Relaxed structures from a DFT study of these cases:
- interstitial C in Al5W (P6322)
- interstitial C next to a vacancy of Al in Al5W (P6322)
- the rearranged defect that began as C on W's site in Al5W (P6322)

They can include metastable forms and reference structures, such as a clean host or a free molecule. Learned potentials proposed many of the starting structures, and made any amorphous part.

A periodic cell (Al179CW36), relaxed in r2SCAN:
216
Lattice="14.607 0 0 -7.3035 12.65 0 0 0 17.6692" pbc="T T T"
Al 13.008 0.003 0.001
Al 10.579 1.416 0.008
Al 3.31 2.785 0.029
Al 8.134 2.791 -0.001
Al 0.801 4.074 0.034
Al 5.67 4.222 0.01
Al 10.548 4.206 0.009
Al -1.592 5.61 0.014
Al 8.132 5.637 0.005
Al 3.253 5.656 0.02
Al -4.041 7.004 0.003
Al 0.822 6.967 0.011
Al 5.688 7.009 -0.001
Al -1.641 8.425 0.003
Al 3.223 8.44 0.008
Al 8.092 8.448 0.001
Al -4.056 9.847 -0.001
Al 0.823 9.844 0.009
Al 5.69 9.854 0
Al -1.618 11.224 0.003
Al 3.272 11.231 0.005
Al 0.799 12.645 0.001
Al -1.574 2.743 0.057
Al 0.014 0.089 2.112
Al 4.848 0.009 2.203
Al 9.737 0.002 2.213
Al 2.343 1.432 2.153
Al 7.3 1.405 2.207
Al 12.179 1.401 2.224
W 4.863 2.812 2.207
W 9.728 2.81 2.216
Al 2.404 4.224 2.227
Al 7.304 4.216 2.215
Al 12.161 4.225 2.225
Al -0.008 5.631 2.224
Al 4.864 5.628 2.213
Al 9.736 5.625 2.212
W -2.445 7.04 2.216
W 2.426 7.048 2.223
W 7.299 7.031 2.205
Al -0.005 8.436 2.208
Al 4.865 8.438 2.214
Al 9.731 8.44 2.208
Al -2.441 9.845 2.208
Al 2.432 9.846 2.212
Al 7.298 9.868 2.201
W -0.002 11.248 2.21
W 4.85 11.241 2.221
W -4.873 11.263 2.199
W -0.046 2.872 2.309
Al 1.623 0.015 4.403
Al 6.501 0.007 4.411
Al 11.372 0.002 4.425
Al 4.013 1.422 4.39
Al 8.912 1.423 4.419
Al 13.775 1.418 4.43
Al 1.606 2.804 4.439
Al 6.472 2.793 4.417
Al 11.356 2.798 4.419
Al -0.809 4.235 4.444
Al 4.067 4.222 4.418
Al 8.942 4.217 4.423
Al 1.602 5.641 4.423
Al 6.478 5.644 4.418
Al 11.341 5.646 4.427
Al -0.826 7.024 4.422
Al 4.044 7.016 4.422
Al 8.91 7.016 4.417
Al -3.233 8.441 4.42
Al 1.636 8.442 4.422
Al 6.508 8.448 4.41
Al -5.695 9.864 4.412
Al -0.828 9.859 4.416
Al 4.049 9.859 4.422
Al -3.263 11.234 4.414
Al 1.609 11.235 4.42
Al 6.493 11.252 4.389
Al 4.866 0.007 6.614
Al 9.736 0.002 6.626
Al 14.604 0.001 6.613
W 2.434 1.408 6.626
W 7.3 1.408 6.626
W 12.164 1.408 6.635
Al -0.007 2.814 6.636
Al 4.864 2.808 6.618
Al 9.734 2.813 6.629
Al 2.433 4.223 6.626
Al 7.299 4.218 6.625
Al 12.162 4.221 6.629
W -0.002 5.631 6.634
W 4.868 5.625 6.628
W 9.73 5.627 6.631
Al -2.438 7.034 6.631
Al 2.432 7.033 6.628
Al 7.299 7.032 6.624
Al -0.003 8.439 6.626
Al 4.87 8.436 6.623
Al 9.733 8.438 6.625
W -2.439 9.844 6.626
W 2.432 9.843 6.627
W 7.3 9.841 6.622
Al -4.874 11.25 6.619
Al -0.004 11.248 6.624
Al 4.873 11.247 6.624
Al 12.966 -0.001 8.833
Al 0.818 1.42 8.828
Al 5.69 1.421 8.829
Al 10.558 1.422 8.839
Al 3.256 2.795 8.827
Al 8.124 2.796 8.835
Al 12.99 2.797 8.838
Al 0.791 4.217 8.833
Al 5.661 4.215 8.83
Al 10.528 4.216 8.839
Al -1.616 5.641 8.836
Al 3.256 5.642 8.832
Al 8.122 5.641 8.834
Al -4.049 7.013 8.836
Al 0.82 7.015 8.836
Al 5.689 7.013 8.836
Al -1.64 8.435 8.836
Al 3.229 8.434 8.834
Al 8.096 8.435 8.834
Al -4.049 9.854 8.829
Al 0.822 9.855 8.835
Al 5.688 9.856 8.833
Al -6.484 11.229 8.827
Al -1.612 11.227 8.828
Al 3.258 11.23 8.833
Al -4.074 12.646 8.822
Al 0.795 12.648 8.832
Al 2.439 1.393 11.022
Al 7.311 1.401 11.038
Al 12.177 1.404 11.047
W 0.002 2.808 11.038
W 4.873 2.81 11.035
W 9.741 2.809 11.047
Al -2.433 4.215 11.048
Al 2.436 4.215 11.025
Al 7.308 4.218 11.039
Al -0.002 5.621 11.041
Al 4.873 5.62 11.042
Al 9.742 5.62 11.047
W -2.431 7.025 11.047
W 2.436 7.023 11.044
W 7.305 7.025 11.044
Al -4.865 8.428 11.039
Al 0.002 8.431 11.045
Al 4.869 8.431 11.045
Al -2.434 9.836 11.042
Al 2.438 9.836 11.043
Al 7.303 9.837 11.038
W -4.866 11.235 11.029
W 0.005 11.24 11.04
W 4.87 11.241 11.047
Al -2.426 12.638 11.027
Al 2.441 12.647 11.043
Al 7.301 12.644 11.034
Al 4.084 1.411 13.211
Al 1.613 2.78 13.21
Al 6.505 2.793 13.237
Al 4.083 4.203 13.245
Al 1.604 5.655 13.24
Al 6.509 8.424 13.248
Al 8.919 9.835 13.241
Al -5.668 12.619 13.22
Al -0.771 12.643 13.241
Al 11.391 0 13.257
Al -0.798 1.408 13.254
Al 8.931 1.418 13.252
Al 11.367 2.795 13.26
Al -0.785 4.21 13.262
Al 8.953 4.21 13.254
Al -3.248 5.633 13.261
Al 6.483 5.632 13.253
Al -0.823 7.017 13.258
Al 4.047 7.005 13.252
Al 8.918 7.005 13.252
Al -3.227 8.431 13.254
Al 1.643 8.44 13.251
Al -0.82 9.853 13.252
Al 4.058 9.852 13.257
Al -3.263 11.237 13.254
Al 1.624 11.227 13.252
Al 6.488 11.227 13.259
W 2.478 1.387 15.379
Al 4.917 2.792 15.441
Al 2.43 4.302 15.422
W 7.303 9.806 15.444
Al -2.398 12.632 15.445
Al 9.75 -0.001 15.466
W 7.314 1.4 15.456
W 12.203 1.41 15.468
Al -0.055 2.789 15.482
Al 9.75 2.807 15.466
Al -2.428 4.214 15.491
Al 7.313 4.213 15.464
W -0.002 5.636 15.458
W 4.859 5.604 15.462
W 9.736 5.616 15.462
Al -2.434 7.021 15.47
Al 7.304 7.02 15.463
Al 2.429 7.053 15.467
Al 0.002 8.432 15.474
Al 4.869 8.425 15.462
Al 9.737 8.418 15.463
W -2.432 9.833 15.459
W 2.441 9.843 15.464
Al -4.884 11.217 15.453
Al 0.011 11.237 15.462
Al 4.881 11.241 15.465
Al -7.287 12.63 15.5
C 1.629 2.652 16.615
Al -4.096 12.629 17.65
Al 5.695 1.407 17.664
Al -6.495 11.253 17.662

A periodic cell (Al180CW35), relaxed in r2SCAN:
216
Lattice="14.607 0 0 -7.3035 12.65 0 0 0 17.6692" pbc="T T T"
Al 12.983 0.154 0.002
Al 3.183 2.811 0.013
Al -1.613 5.58 0.029
Al -4.047 7.015 0.001
Al -1.652 8.416 0.001
Al 3.234 8.437 0
C 1.355 2.856 1.209
Al 4.889 0.014 2.194
Al 2.521 1.424 2.224
Al 7.316 1.412 2.203
Al 12.092 1.375 2.21
W 4.909 2.817 2.209
W 9.751 2.817 2.212
Al 2.548 4.234 2.229
Al 7.318 4.222 2.196
Al 12.081 4.273 2.16
Al 4.903 5.627 2.198
Al -0.079 5.744 2.229
Al 9.717 5.651 2.208
W 2.419 6.985 2.194
W 7.306 7.04 2.204
W -2.461 7.072 2.237
Al 4.864 8.431 2.197
Al -4.881 8.462 2.205
Al -0.013 8.465 2.205
Al 2.43 9.834 2.203
Al 7.291 9.83 2.2
Al -2.448 9.861 2.205
W -0.001 11.246 2.208
W 4.855 11.235 2.215
W -4.896 11.31 2.192
Al 7.233 12.547 2.209
Al 2.424 12.647 2.186
Al -0.247 2.819 2.306
Al 6.515 0.009 4.415
Al 1.614 0.073 4.399
Al 4.065 1.435 4.439
Al 8.93 1.422 4.418
Al 6.509 2.801 4.419
Al 11.385 2.801 4.42
Al 4.123 4.212 4.432
Al 8.955 4.222 4.42
Al 1.568 5.595 4.398
Al 6.499 5.641 4.419
Al 11.333 5.663 4.427
Al 4.034 6.995 4.409
Al 8.912 7.036 4.42
Al 1.633 8.415 4.41
Al 6.499 8.429 4.419
Al -3.248 8.461 4.424
Al 4.035 9.84 4.416
Al -5.704 9.891 4.413
Al -0.837 9.866 4.417
Al 1.613 11.219 4.411
Al 6.456 11.205 4.439
Al -3.275 11.259 4.411
Al 4.054 12.636 4.433
Al 13.744 1.406 4.491
Al 1.601 2.784 4.521
Al -0.808 4.259 4.478
Al -0.85 7.051 4.453
W 7.298 1.408 6.624
Al -0.021 2.814 6.646
Al 4.875 2.814 6.641
Al 9.735 2.81 6.631
Al 7.306 4.221 6.629
W -0.007 5.635 6.647
W 4.864 5.621 6.624
W 9.733 5.629 6.628
Al -2.449 7.037 6.642
Al 2.428 7.02 6.623
Al 7.3 7.031 6.627
Al -0.001 8.443 6.64
Al 4.861 8.427 6.623
Al 9.728 8.446 6.626
W -2.441 9.845 6.623
W 2.43 9.834 6.623
W 7.297 9.842 6.628
Al -0.004 11.246 6.625
Al 4.857 11.236 6.638
Al -4.876 11.259 6.621
Al -2.434 12.646 6.638
Al 2.421 12.647 6.636
W 2.442 1.402 6.662
W 12.152 1.394 6.658
Al 2.441 4.222 6.67
Al 12.154 4.223 6.659
Al 7.301 12.642 6.659
Al 3.229 -0.001 8.845
Al 8.09 0 8.839
Al 0.819 1.423 8.85
Al 5.69 1.421 8.84
Al 10.549 1.418 8.842
Al 8.12 2.796 8.836
Al 0.789 4.219 8.849
Al 5.665 4.22 8.838
Al 10.525 4.216 8.843
Al -1.616 5.641 8.85
Al 3.256 5.641 8.845
Al 8.124 5.639 8.837
Al 0.819 7.013 8.843
Al 5.688 7.012 8.833
Al 10.552 7.015 8.841
Al -1.646 8.435 8.84
Al 3.224 8.43 8.833
Al 8.095 8.434 8.835
Al 5.687 9.849 8.837
Al -4.052 9.857 8.832
Al 0.82 9.855 8.839
Al -1.618 11.224 8.839
Al 3.249 11.225 8.838
Al 8.124 11.225 8.841
Al 5.655 12.645 8.847
Al 3.255 2.795 8.851
Al 12.984 2.792 8.852
Al 7.304 1.406 11.044
Al 12.168 1.403 11.042
W 0.001 2.809 11.044
W 4.871 2.813 11.042
W 9.735 2.809 11.041
Al 7.307 4.215 11.046
Al 4.871 5.621 11.042
Al 9.743 5.622 11.047
W -2.437 7.026 11.048
W 2.435 7.027 11.042
W 7.305 7.027 11.04
Al -4.866 8.434 11.047
Al -0.003 8.43 11.046
Al 4.867 8.432 11.044
Al -2.439 9.835 11.045
Al 2.434 9.834 11.043
Al 7.304 9.835 11.042
W -4.867 11.241 11.041
W -0.003 11.24 11.042
W 4.868 11.239 11.04
Al -2.434 12.648 11.046
Al 2.428 12.645 11.048
Al 7.304 12.645 11.046
Al 2.434 1.409 11.054
Al -2.436 4.218 11.06
Al 2.435 4.214 11.061
Al -0.001 5.618 11.053
Al 6.518 0.001 13.246
Al -0.819 1.419 13.235
Al 4.05 1.425 13.246
Al 11.35 2.8 13.248
Al 8.947 4.212 13.249
Al 6.493 5.637 13.243
Al 4.052 7.013 13.244
Al 8.923 7.012 13.246
Al 1.642 8.428 13.248
Al 6.51 8.428 13.247
Al -5.689 9.853 13.246
Al -0.825 9.856 13.249
Al 6.478 11.226 13.245
Al -5.659 12.644 13.244
Al 4.071 12.64 13.239
Al 8.926 1.42 13.254
Al 1.594 2.797 13.271
Al 6.485 2.797 13.252
Al -0.802 4.203 13.263
Al 4.077 4.212 13.253
Al -3.239 5.617 13.28
Al 1.618 5.631 13.256
Al -0.821 7.003 13.253
Al -3.225 8.416 13.26
Al 4.05 9.852 13.253
Al -3.253 11.224 13.251
Al 1.613 11.224 13.251
Al 4.879 -0.001 15.447
W 2.449 1.392 15.445
W 12.155 1.365 15.389
W 4.897 5.633 15.432
W 9.725 5.633 15.447
Al 2.447 7.025 15.446
Al -0.008 8.435 15.444
Al -4.865 11.24 15.448
Al 7.287 12.648 15.423
Al 9.744 0.005 15.463
W 7.313 1.405 15.455
Al -0.062 2.794 15.502
Al 4.874 2.816 15.456
Al 9.757 2.816 15.456
Al 2.45 4.206 15.47
Al 7.314 4.217 15.451
W 0.001 5.613 15.456
Al -2.433 6.992 15.473
Al 7.308 7.029 15.451
Al -4.865 8.433 15.455
Al 4.874 8.439 15.458
W -2.429 9.829 15.461
W 2.433 9.829 15.46
W 7.302 9.834 15.451
Al 0.006 11.247 15.457
Al 4.874 11.253 15.463
Al 12.196 4.139 15.553
Al 0.819 1.391 17.607
Al 10.654 1.498 17.643
Al 0.804 4.324 17.641
Al 3.293 5.642 17.632
Al 0.827 7.051 17.64
Al -6.482 11.227 17.638
Al -4.049 12.648 17.637
Al 8.114 0.018 17.664
Al 5.69 1.435 17.659
Al 8.145 2.801 17.661
Al 5.659 4.211 17.651
Al 10.544 4.231 17.656
Al 8.125 5.64 17.654
Al 5.698 7.021 17.654
Al 8.095 8.433 17.653
Al -4.052 9.866 17.666
Al 0.824 9.871 17.661
Al 5.691 9.903 17.661
Al -1.608 11.234 17.663
Al 3.272 11.255 17.663

A periodic cell (Al180CW35), relaxed in r2SCAN:
216
Lattice="14.607 0 0 -7.3035 12.65 0 0 0 17.6692" pbc="T T T"
Al 13.007 2.717 0.001
Al 8.135 2.797 0.003
Al -1.597 5.569 0.035
Al 3.227 8.429 0.003
Al 8.088 8.444 0.002
Al 5.694 9.87 0.01
Al 13.067 0.024 0.115
Al 8.112 11.238 0.057
C -0.754 4.021 1.305
Al 12.133 1.245 2.248
Al 2.527 1.32 2.188
Al 7.319 1.407 2.208
W 4.873 2.799 2.215
W 9.789 2.813 2.201
Al 2.551 4.214 2.235
Al 7.311 4.217 2.205
Al 4.879 5.62 2.205
Al -0.07 5.716 2.247
Al 9.71 5.66 2.204
W 2.386 6.966 2.193
W 7.288 7.033 2.205
W -2.473 7.086 2.22
Al 4.86 8.418 2.205
Al -0.024 8.452 2.199
Al 9.716 8.453 2.203
Al -2.439 9.85 2.205
Al 2.425 9.817 2.208
Al 7.293 9.925 2.203
W -4.79 11.213 2.202
W 0.006 11.245 2.21
W 4.779 11.175 2.216
Al -2.396 12.632 2.206
Al 2.418 12.624 2.205
Al 0.075 2.502 2.256
Al 12.076 4.324 2.254
Al 1.572 0.036 4.319
Al 6.495 11.265 4.338
Al 6.527 0.005 4.421
Al 4.066 1.409 4.434
Al 8.939 1.42 4.415
Al 6.501 2.795 4.419
Al 11.406 2.776 4.408
Al 4.109 4.206 4.448
Al 8.963 4.218 4.412
Al 1.559 5.581 4.411
Al 6.49 5.645 4.422
Al -3.277 5.7 4.438
Al 4.024 6.985 4.415
Al 8.905 7.038 4.418
Al 1.625 8.402 4.413
Al -3.255 8.474 4.419
Al 6.502 8.456 4.402
Al 4.042 9.824 4.427
Al -5.709 9.891 4.403
Al -0.827 9.858 4.42
Al 1.621 11.211 4.417
Al -3.258 11.252 4.425
Al 4.06 12.596 4.449
Al 13.739 1.38 4.451
Al 1.618 2.776 4.451
Al -0.78 4.223 4.529
Al -0.848 7.03 4.451
W 2.447 1.403 6.631
W 7.311 1.41 6.629
W 12.156 1.401 6.646
Al 0.001 2.794 6.631
Al 4.881 2.808 6.637
Al 9.745 2.813 6.627
Al 2.434 4.22 6.648
Al 7.312 4.22 6.625
W 4.871 5.62 6.633
W 9.738 5.623 6.627
Al -2.444 7.042 6.645
Al 2.425 7.019 6.625
Al 7.298 7.034 6.623
Al -4.878 8.448 6.616
Al 0.003 8.441 6.641
Al 4.866 8.42 6.618
W -2.438 9.843 6.627
W 2.433 9.831 6.627
W 7.298 9.84 6.62
Al 0.002 11.243 6.628
Al 4.885 11.232 6.625
Al -4.883 11.264 6.611
Al -2.427 12.648 6.634
Al 2.43 12.646 6.636
Al 7.308 12.636 6.611
Al 12.163 4.226 6.674
W -0.005 5.644 6.678
Al 8.098 -0.001 8.838
Al 0.823 1.415 8.836
Al 5.694 1.419 8.839
Al 10.555 1.42 8.843
Al 3.259 2.792 8.839
Al 8.127 2.797 8.836
Al 12.993 2.792 8.848
Al 0.79 4.213 8.848
Al 5.665 4.217 8.838
Al 10.526 4.218 8.847
Al 3.253 5.638 8.839
Al 8.121 5.642 8.833
Al 0.82 7.017 8.849
Al 5.689 7.012 8.836
Al 10.55 7.018 8.837
Al -1.642 8.437 8.842
Al 3.23 8.429 8.832
Al 8.096 8.435 8.831
Al 5.687 9.849 8.834
Al -4.055 9.861 8.828
Al 0.826 9.856 8.841
Al -6.484 11.229 8.83
Al -1.613 11.226 8.837
Al 3.26 11.227 8.832
Al -4.075 12.646 8.832
Al 5.664 12.647 8.837
Al -1.617 5.643 8.856
Al 2.436 1.401 11.039
Al 7.307 1.405 11.043
Al 12.173 1.403 11.049
W 0.001 2.81 11.048
W 4.872 2.81 11.042
W 9.737 2.811 11.045
Al 2.436 4.214 11.045
Al 7.304 4.217 11.043
Al 4.87 5.622 11.044
Al 9.737 5.624 11.044
W -2.439 7.028 11.047
W 2.436 7.026 11.044
W 7.302 7.028 11.042
Al -4.869 8.437 11.042
Al -0.001 8.434 11.047
Al 4.867 8.433 11.046
Al -2.44 9.839 11.044
Al 2.439 9.837 11.043
Al 7.302 9.839 11.04
W -4.869 11.242 11.04
W 0.002 11.244 11.042
W 4.869 11.241 11.043
Al -2.432 12.646 11.044
Al 2.437 12.646 11.044
Al 7.302 12.647 11.046
Al 12.172 4.214 11.059
Al -0.003 5.619 11.056
Al 6.517 -0.001 13.246
Al 4.06 1.415 13.24
Al 8.923 1.42 13.248
Al 1.613 2.783 13.246
Al 6.488 2.796 13.249
Al 4.081 4.209 13.248
Al 8.943 4.215 13.247
Al 1.613 5.638 13.25
Al 8.915 7.017 13.245
Al 8.916 9.85 13.246
Al -0.825 9.856 13.247
Al 1.617 11.227 13.249
Al -5.664 12.641 13.246
Al -0.816 1.416 13.26
Al 11.356 2.799 13.259
Al -0.792 4.202 13.268
Al -3.252 5.634 13.259
Al 6.486 5.637 13.251
Al -0.824 7.011 13.253
Al 4.049 7.013 13.253
Al -3.231 8.429 13.257
Al 1.642 8.435 13.251
Al 6.506 8.431 13.251
Al 4.057 9.858 13.259
Al -3.26 11.231 13.254
Al 6.48 11.227 13.253
Al 4.079 12.646 13.253
W 2.472 1.379 15.422
Al 2.44 4.203 15.428
W 9.716 5.634 15.437
W 7.316 1.41 15.456
W 12.165 1.396 15.453
Al 0.018 2.782 15.493
Al 4.876 2.801 15.458
Al 9.737 2.815 15.453
Al -2.435 4.222 15.49
Al 7.303 4.216 15.459
W 0.004 5.63 15.455
W 4.869 5.613 15.456
Al -2.438 7.019 15.462
Al 2.434 7.031 15.451
Al 7.299 7.028 15.458
Al -0.003 8.436 15.451
Al 4.868 8.438 15.467
Al 9.73 8.431 15.461
W -2.435 9.84 15.457
W 2.439 9.84 15.458
W 7.3 9.828 15.455
Al -4.882 11.229 15.457
Al 0.006 11.241 15.456
Al 4.885 11.26 15.478
Al -2.417 12.644 15.45
Al 2.439 12.648 15.454
Al 7.3 12.621 15.47
Al 0.895 1.313 17.634
Al 0.782 4.19 17.636
Al 10.515 4.238 17.646
Al 3.25 5.642 17.644
Al 0.81 7.028 17.642
Al -4.044 12.607 17.637
Al 5.695 1.418 17.666
Al 10.572 1.412 17.655
Al 3.217 2.77 17.667
Al 5.651 4.206 17.667
Al 8.119 5.646 17.659
Al -4.043 7.004 17.658
Al 5.688 7.015 17.657
Al -1.644 8.413 17.662
Al -4.043 9.829 17.665
Al 0.822 9.847 17.665
Al -1.605 11.217 17.664
Al 3.259 11.229 17.664
Al 0.795 12.648 17.661

A periodic cell (Al180CW35), relaxed in r2SCAN:
216
Lattice="14.607 0 0 -7.3035 12.65 0 0 0 17.6692" pbc="T T T"
Al 8.084 0.009 -0.001
Al 12.984 0.07 0.01
Al 5.656 1.423 0.006
Al -1.584 2.758 0.016
Al 3.173 2.778 0.013
Al 0.759 4.189 0.027
Al 5.624 4.208 0.003
Al -1.576 5.584 0.019
Al -1.628 8.405 -0.002
Al 8.112 8.418 -0.001
Al 0.832 9.857 0.002
Al 5.704 9.873 0.003
Al -1.617 11.216 0.002
Al 3.27 11.252 0.002
Al 9.722 0.008 2.21
Al 2.455 1.324 2.178
Al 7.284 1.408 2.21
Al 12.062 1.408 2.18
W 4.797 2.8 2.225
W 9.709 2.823 2.202
Al 7.283 4.214 2.211
Al 12.138 4.217 2.205
Al 2.485 4.31 2.174
Al 4.87 5.633 2.211
Al 9.73 5.614 2.211
Al 0.02 5.66 2.211
W -2.425 7.007 2.213
W 7.298 7.014 2.211
W 2.451 7.053 2.202
Al 0.011 8.437 2.21
Al 4.877 8.443 2.211
Al 9.748 8.406 2.21
Al -2.422 9.82 2.209
Al 7.326 9.81 2.214
Al 2.445 9.851 2.209
W -4.826 11.165 2.186
W 0.008 11.245 2.208
W 4.897 11.272 2.214
Al 7.34 12.547 2.159
Al -2.439 12.626 2.218
C 0.723 1.45 3.182
Al 1.61 0.021 4.4
Al 6.509 0.003 4.419
Al 11.395 0 4.434
Al 8.92 1.433 4.416
Al -0.864 1.503 4.367
Al 1.558 2.777 4.41
Al 6.472 2.796 4.418
Al 11.397 2.814 4.397
Al 4.063 4.21 4.436
Al 8.945 4.218 4.422
Al -0.8 4.275 4.435
Al 1.572 5.597 4.404
Al 6.48 5.637 4.429
Al 11.331 5.657 4.437
Al -0.828 7.035 4.441
Al 4.036 7.003 4.419
Al 8.907 7.016 4.429
Al -3.238 8.443 4.414
Al 1.644 8.43 4.417
Al 6.513 8.427 4.426
Al -5.691 9.864 4.424
Al -0.819 9.861 4.417
Al 4.055 9.856 4.413
Al -3.269 11.23 4.417
Al 1.618 11.232 4.419
Al 6.483 11.191 4.443
Al 4.065 1.407 4.452
Al 0.001 0 6.601
Al 9.74 0.004 6.632
W 2.453 1.406 6.639
W 7.31 1.408 6.629
W 12.168 1.403 6.634
Al -0.005 2.826 6.588
Al 4.871 2.812 6.638
Al 9.745 2.817 6.622
Al -2.443 4.23 6.644
Al 2.421 4.219 6.643
Al 7.301 4.215 6.63
W 4.862 5.623 6.629
W 9.726 5.622 6.639
Al -2.444 7.038 6.637
Al 2.429 7.028 6.625
Al 7.299 7.024 6.632
Al 0.004 8.446 6.636
Al 4.867 8.428 6.626
Al 9.737 8.429 6.63
W -2.433 9.838 6.624
W 2.441 9.846 6.622
W 7.308 9.81 6.649
Al -4.875 11.244 6.628
Al 0.003 11.25 6.627
Al 4.872 11.234 6.636
Al -2.431 12.646 6.638
W -0.008 5.661 6.662
Al 3.228 -0.001 8.836
Al 8.096 0.004 8.838
Al 0.815 1.425 8.824
Al 5.69 1.422 8.835
Al 10.56 1.423 8.834
Al -1.611 2.796 8.83
Al 3.255 2.797 8.839
Al 8.128 2.799 8.833
Al 0.787 4.219 8.838
Al 5.66 4.217 8.839
Al 10.529 4.214 8.838
Al -1.618 5.643 8.845
Al 3.249 5.642 8.835
Al 8.121 5.636 8.84
Al 0.821 7.021 8.844
Al 5.686 7.013 8.837
Al 10.555 7.013 8.842
Al -1.64 8.435 8.837
Al 3.229 8.434 8.833
Al 8.1 8.428 8.841
Al -4.051 9.855 8.832
Al 0.825 9.86 8.839
Al 5.689 9.85 8.84
Al -6.482 11.233 8.827
Al -1.613 11.225 8.839
Al 3.257 11.23 8.837
Al 5.669 12.649 8.829
Al -0.001 0.001 11.032
Al 4.87 -0.001 11.042
Al 9.737 0.002 11.041
Al 2.432 1.405 11.034
Al 7.302 1.409 11.043
Al 12.173 1.406 11.037
W 0 2.813 11.039
W 4.87 2.812 11.044
W 9.736 2.812 11.042
Al -2.435 4.216 11.043
Al 2.434 4.219 11.044
Al 7.301 4.215 11.043
Al 0.001 5.624 11.047
Al 4.867 5.622 11.044
Al 9.737 5.621 11.047
W -2.434 7.029 11.046
W 2.436 7.03 11.044
W 7.303 7.027 11.043
Al -4.866 8.433 11.044
Al 0.001 8.438 11.044
Al 4.869 8.434 11.043
Al -2.436 9.837 11.044
Al 2.438 9.841 11.043
Al 7.305 9.84 11.043
W -4.871 11.241 11.04
W 0.001 11.247 11.043
W 4.869 11.243 11.041
Al 6.512 0.001 13.247
Al 11.377 0 13.243
Al -0.822 1.424 13.242
Al 4.053 1.417 13.241
Al 8.913 1.422 13.247
Al 1.612 2.795 13.243
Al 11.348 2.797 13.245
Al -0.792 4.218 13.249
Al 8.938 4.218 13.249
Al 1.618 5.641 13.25
Al 4.052 7.015 13.249
Al 1.645 8.439 13.249
Al 8.918 9.848 13.247
Al -0.822 9.856 13.249
Al -3.253 11.226 13.245
Al 1.613 11.229 13.247
Al 6.483 11.229 13.243
Al -5.662 12.645 13.235
Al 6.477 2.797 13.255
Al 4.07 4.213 13.254
Al -3.253 5.635 13.253
Al 6.481 5.64 13.251
Al -0.819 7.014 13.251
Al 8.917 7.01 13.251
Al -3.225 8.427 13.255
Al 6.512 8.434 13.251
Al 4.051 9.86 13.252
Al 0.007 0.001 15.426
Al 9.733 -0.001 15.447
W 2.452 1.388 15.413
W 12.154 1.403 15.435
Al 9.723 2.817 15.448
W 0.006 5.633 15.447
Al 2.441 7.039 15.448
Al -4.863 11.234 15.442
W 7.295 1.408 15.46
Al -0.006 2.817 15.473
Al 4.851 2.808 15.466
Al 2.425 4.217 15.456
Al 7.288 4.217 15.46
Al 12.172 4.204 15.458
W 4.867 5.626 15.455
W 9.736 5.618 15.456
Al -2.428 7.012 15.463
Al 7.303 7.027 15.46
Al -4.864 8.423 15.46
Al 0.003 8.437 15.454
Al 4.876 8.445 15.461
W -2.431 9.833 15.46
W 2.441 9.848 15.463
W 7.307 9.845 15.461
Al 0.001 11.244 15.461
Al 4.877 11.258 15.459
Al -2.427 12.647 15.451
Al 0.828 1.449 17.601
Al 10.524 1.438 17.635
Al 3.263 5.679 17.64
Al -4.081 12.627 17.645
Al 8.098 2.8 17.665
Al 10.504 4.209 17.656
Al 8.11 5.63 17.667
Al -4.034 6.984 17.666
Al 0.836 7.019 17.655
Al 5.692 7.021 17.665
Al 3.242 8.455 17.666
Al -4.03 9.818 17.661
Al -6.444 11.19 17.653
